{"formula": "Zr(NEtMe)4 adsorbed on Si(111), with one CH3 on each top Si atom", "case": "coverage 0.65 per nm², intact", "xc": "r2SCAN+rVV10", "closest nonbonded H···H contact between adsorbate and surface [Å]": 2.23}
{"formula": "(benzene)(1,3-cyclohexadiene)ruthenium adsorbed on diamond(100)-(2×1), with one H on each dimer atom", "case": "molecular adsorbate, areal density 0.99 nm⁻²", "xc": "r2SCAN+rVV10", "closest nonbonded H···H contact between adsorbate and surface [Å]": 2.12, "largest Δr(Ru–C) upon adsorption [Å]": 0.014}
{"formula": "C2H6 adsorbed on β-Si3N4(0001) with 6.0 F and 6.0 NH per nm²", "case": "coverage 0.67 per nm², intact", "xc": "r2SCAN+rVV10", "closest nonbonded H···H contact between adsorbate and surface [Å]": 2.13, "largest Δr(C–H) upon adsorption [Å]": 0.004, "largest-magnitude change in C-C bond length on adsorption (signed) [Å]": 0.001}
{"formula": "EtSH adsorbed on 4H-SiC(0001), with one H on each top Si atom", "case": "molecular adsorbate, areal density 1.02 nm⁻²", "xc": "r2SCAN+rVV10", "closest nonbonded H···H contact between adsorbate and surface [Å]": 2.38}